Simulation summary

When TiIrSi [Pnma] is calculated with DFT-r2SCAN, the centroid of the Ti-projected phonon DOS is 205 cm^-1, the centroid of the Ir-projected phonon DOS is 133 cm^-1 and the centroid of the Si-projected phonon DOS is 363 cm^-1.
When BiAlO₃ (bismuth aluminum oxide) [R3̄] is calculated with r2SCAN+rVV10, the centroid of the Bi-projected phonon DOS is 122 cm^-1, the centroid of the Al-projected phonon DOS is 424 cm^-1 and the centroid of the O-projected phonon DOS is 473 cm^-1.